hexagonal GaN, pair made of N-site S and Ga-site Li, in its lowest form at each charge | DFT-HSE06 (remark: not checked against measurements) | change in defect formation energy at -1.5% volumetric strain under hydrostatic deformation, charge state -1, Fermi level at the VBM 201 meV | change in defect formation energy at +1.5% volumetric strain under hydrostatic deformation, charge state -1, Fermi level at the VBM -204 meV | formation enthalpy change of the defect in charge state -1 with -2% equibiaxial strain in the (001) plane, Fermi energy at the valence-band edge 314 meV | formation enthalpy change of the defect in charge state -1 with +2% equibiaxial strain in the (001) plane, Fermi energy at the valence-band edge -502 meV | strain-induced shift in formation energy for the lowest-energy defect orientation, uniaxial stress along [100], -1% strain, q = -1, E<sub>F</sub> = E<sub>VBM</sub> 15 meV | strain-induced shift in formation energy for the lowest-energy defect orientation, uniaxial stress along [100], +1% strain, q = -1, E<sub>F</sub> = E<sub>VBM</sub> -104 meV
rock salt MgO, pair made of a H interstitial and Mg-site Ti, in its lowest form at each charge | DFT-HSE06 (remark: the supercell may bias an open shell's anisotropy; not checked against measurements) | change in defect formation energy at -1.5% volumetric strain under hydrostatic deformation, charge state 0 127 meV | change in defect formation energy at +1.5% volumetric strain under hydrostatic deformation, charge state 0 -122 meV | formation energy relative to the unstrained crystal at -2% biaxial strain in the (001) plane, most stable orientation, defect charge 0 189 meV | formation energy relative to the unstrained crystal at +2% biaxial strain in the (001) plane, most stable orientation, defect charge 0 -251 meV | formation enthalpy change of the defect in charge state 0 with uniaxial loading along [110] to -1% strain, preferred orientation 43 meV | formation enthalpy change of the defect in charge state 0 with uniaxial loading along [110] to +1% strain, preferred orientation -71 meV
alpha-Al<sub>2</sub>O<sub>3</sub>, pair made of Al-site Zr and Al-site Y, in its lowest form at each charge | DFT-HSE06 (remark: the supercell may bias an open shell's anisotropy; not checked against measurements) | change in defect formation energy at -1.5% volumetric strain under hydrostatic deformation, charge state -1, Fermi level at the VBM 708 meV | change in defect formation energy at +1.5% volumetric strain under hydrostatic deformation, charge state -1, Fermi level at the VBM -690 meV | formation enthalpy change of the defect in charge state -1 with -2% equibiaxial strain in the (001) plane, Fermi energy at the valence-band edge 1432 meV | formation enthalpy change of the defect in charge state -1 with +2% equibiaxial strain in the (001) plane, Fermi energy at the valence-band edge -1624 meV | strain-induced shift in formation energy for the lowest-energy defect orientation, uniaxial stress along [100], -1% strain, q = -1, E<sub>F</sub> = E<sub>VBM</sub> 226 meV | strain-induced shift in formation energy for the lowest-energy defect orientation, uniaxial stress along [100], +1% strain, q = -1, E<sub>F</sub> = E<sub>VBM</sub> -334 meV
Si-I, pair made of substitutional S and substitutional As, in its lowest form at each charge | DFT-HSE06 | change in defect formation energy at -1.5% volumetric strain under hydrostatic deformation, charge state +1, Fermi level at the VBM 31 meV | change in defect formation energy at +1.5% volumetric strain under hydrostatic deformation, charge state +1, Fermi level at the VBM -34 meV | E<sub>f</sub>(ε) − E<sub>f</sub>(0) for charge state q = +1 with E<sub>F</sub> at the VBM, biaxial strain ε = -2% in the (001) plane, most favorable orientation 117 meV | E<sub>f</sub>(ε) − E<sub>f</sub>(0) for charge state q = +1 with E<sub>F</sub> at the VBM, biaxial strain ε = +2% in the (001) plane, most favorable orientation 85 meV | strain-induced shift in formation energy for the lowest-energy defect orientation, uniaxial stress along [110], -1% strain, q = +1, E<sub>F</sub> = E<sub>VBM</sub> 25 meV | strain-induced shift in formation energy for the lowest-energy defect orientation, uniaxial stress along [110], +1% strain, q = +1, E<sub>F</sub> = E<sub>VBM</sub> -38 meV
wurtzite AlN, pair made of Al-site Li and Al-site Li, in its lowest form at each charge | DFT-HSE06 (remark: the pair may not be bound; not checked against measurements) | change in defect formation energy at -1.5% volumetric strain under hydrostatic deformation, charge state -3, Fermi level at the VBM 151 meV | change in defect formation energy at +1.5% volumetric strain under hydrostatic deformation, charge state -3, Fermi level at the VBM -168 meV | formation enthalpy change of the defect in charge state -3 with -2% equibiaxial strain in the (001) plane, Fermi energy at the valence-band edge 930 meV | formation enthalpy change of the defect in charge state -3 with +2% equibiaxial strain in the (001) plane, Fermi energy at the valence-band edge -1102 meV | strain-induced shift in formation energy for the lowest-energy defect orientation, uniaxial stress along [100], -1% strain, q = -3, E<sub>F</sub> = E<sub>VBM</sub> 185 meV | strain-induced shift in formation energy for the lowest-energy defect orientation, uniaxial stress along [100], +1% strain, q = -3, E<sub>F</sub> = E<sub>VBM</sub> -200 meV
monoclinic HfO<sub>2</sub> (P2<sub>1</sub>/c, monoclinic), pair made of Hf-site W and Hf-site Sr, in its lowest form at each charge | DFT-HSE06 (remark: not checked against measurements) | change in defect formation energy at -1.5% volumetric strain under hydrostatic deformation, charge state 0 139 meV | change in defect formation energy at +1.5% volumetric strain under hydrostatic deformation, charge state 0 -173 meV | formation enthalpy change of the defect in charge state 0 with -2% equibiaxial strain in the (001) plane 242 meV | formation enthalpy change of the defect in charge state 0 with +2% equibiaxial strain in the (001) plane -380 meV | strain-induced shift in formation energy for charge state q = 0, uniaxial stress along [100], ε = -1% 63 meV | strain-induced shift in formation energy for charge state q = 0, uniaxial stress along [100], ε = +1% -74 meV
4H-SiC, pair made of C-site N and C-site Cl, in its lowest form at each charge | DFT-HSE06 (remark: not checked against measurements) | change in defect formation energy at -1.5% volumetric strain under hydrostatic deformation, charge state +2, Fermi level at the VBM 253 meV | change in defect formation energy at +1.5% volumetric strain under hydrostatic deformation, charge state +2, Fermi level at the VBM -249 meV | formation enthalpy change of the defect in charge state +2 with -2% equibiaxial strain in the (001) plane, Fermi energy at the valence-band edge 754 meV | formation enthalpy change of the defect in charge state +2 with +2% equibiaxial strain in the (001) plane, Fermi energy at the valence-band edge -459 meV | strain-induced shift in formation energy for the lowest-energy defect orientation, uniaxial stress along [100], -1% strain, q = +2, E<sub>F</sub> = E<sub>VBM</sub> 170 meV | strain-induced shift in formation energy for the lowest-energy defect orientation, uniaxial stress along [100], +1% strain, q = +2, E<sub>F</sub> = E<sub>VBM</sub> -195 meV
alpha-quartz SiO<sub>2</sub> (P3<sub>2</sub>21, trigonal), pair made of Si-site Mg and O-site C, in its lowest form at each charge | DFT-HSE06 (remark: depends on the cell's size; the supercell may bias an open shell's anisotropy; not checked against measurements) | change in defect formation energy at -1.5% volumetric strain under hydrostatic deformation, charge state +1, Fermi level at the VBM -124 meV | change in defect formation energy at +1.5% volumetric strain under hydrostatic deformation, charge state +1, Fermi level at the VBM 144 meV | formation enthalpy change of the defect in charge state +1 with -2% equibiaxial strain in the (001) plane, Fermi energy at the valence-band edge -233 meV | formation enthalpy change of the defect in charge state +1 with +2% equibiaxial strain in the (001) plane, Fermi energy at the valence-band edge 376 meV | strain-induced shift in formation energy for the lowest-energy defect orientation, uniaxial stress along [100], -1% strain, q = +1, E<sub>F</sub> = E<sub>VBM</sub> -155 meV | strain-induced shift in formation energy for the lowest-energy defect orientation, uniaxial stress along [100], +1% strain, q = +1, E<sub>F</sub> = E<sub>VBM</sub> 15 meV
ordered Hf<sub>0.5</sub>Zr<sub>0.5</sub>O<sub>2</sub> (Pc, monoclinic), pair made of Hf-site Sc and O-site C, an ordered alloy, in its lowest form at each charge | DFT-HSE06 (remark: the spin is unsure; not checked against measurements) | change in defect formation energy at -1.5% volumetric strain under hydrostatic deformation, charge state +1, Fermi level at the VBM 64 meV | change in defect formation energy at +1.5% volumetric strain under hydrostatic deformation, charge state +1, Fermi level at the VBM -71 meV | formation enthalpy change of the defect in charge state +1 with -2% equibiaxial strain in the (001) plane, Fermi energy at the valence-band edge 66 meV | formation enthalpy change of the defect in charge state +1 with +2% equibiaxial strain in the (001) plane, Fermi energy at the valence-band edge -137 meV | ΔE<sub>f</sub> (q = +1, E<sub>F</sub> = E<sub>VBM</sub>) at -1% strain under uniaxial stress along [100] -25 meV | ΔE<sub>f</sub> (q = +1, E<sub>F</sub> = E<sub>VBM</sub>) at +1% strain under uniaxial stress along [100] 22 meV
hafnon (HfSiO<sub>4</sub>), Hf-site vanadium, in its lowest form at each charge | DFT-HSE06 (remark: the supercell may bias an open shell's anisotropy; not checked against measurements) | change in defect formation energy at -1.5% volumetric strain under hydrostatic deformation, charge state -2, Fermi level at the VBM 114 meV | change in defect formation energy at +1.5% volumetric strain under hydrostatic deformation, charge state -2, Fermi level at the VBM -131 meV | formation enthalpy change of the defect in charge state -2 with -2% equibiaxial strain in the (001) plane, Fermi energy at the valence-band edge 39 meV | formation enthalpy change of the defect in charge state -2 with +2% equibiaxial strain in the (001) plane, Fermi energy at the valence-band edge -156 meV | strain-induced shift in formation energy for the lowest-energy defect orientation, uniaxial stress along [100], -1% strain, q = -2, E<sub>F</sub> = E<sub>VBM</sub> 6 meV | strain-induced shift in formation energy for the lowest-energy defect orientation, uniaxial stress along [100], +1% strain, q = -2, E<sub>F</sub> = E<sub>VBM</sub> -34 meV
B4 ZnO, Zn-site Ag, in its lowest form at each charge | DFT-HSE06 (remark: not checked against measurements) | change in defect formation energy at -1.5% volumetric strain under hydrostatic deformation, charge state -1, Fermi level at the VBM 101 meV | change in defect formation energy at +1.5% volumetric strain under hydrostatic deformation, charge state -1, Fermi level at the VBM -101 meV | formation enthalpy change of the defect in charge state -1 with -2% equibiaxial strain in the (001) plane, Fermi energy at the valence-band edge 93 meV | formation enthalpy change of the defect in charge state -1 with +2% equibiaxial strain in the (001) plane, Fermi energy at the valence-band edge -139 meV | strain-induced shift in formation energy for the lowest-energy defect orientation, uniaxial stress along [100], -1% strain, q = -1, E<sub>F</sub> = E<sub>VBM</sub> -2 meV | strain-induced shift in formation energy for the lowest-energy defect orientation, uniaxial stress along [100], +1% strain, q = -1, E<sub>F</sub> = E<sub>VBM</sub> -35 meV
cubic Sc<sub>2</sub>O<sub>3</sub>, pair made of a Sc vacancy defect and Sc-site Al, in its lowest form at each charge | DFT-HSE06 (remark: the supercell may bias an open shell's anisotropy; not checked against measurements) | change in defect formation energy at -1.5% volumetric strain under hydrostatic deformation, charge state 0 -84 meV | change in defect formation energy at +1.5% volumetric strain under hydrostatic deformation, charge state 0 62 meV | formation energy relative to the unstrained crystal at -2% biaxial strain in the (001) plane, most stable orientation, defect charge 0 -201 meV | formation energy relative to the unstrained crystal at +2% biaxial strain in the (001) plane, most stable orientation, defect charge 0 -11 meV | formation enthalpy change of the defect in charge state 0 with uniaxial loading along [110] to -1% strain, preferred orientation -88 meV | formation enthalpy change of the defect in charge state 0 with uniaxial loading along [110] to +1% strain, preferred orientation -30 meV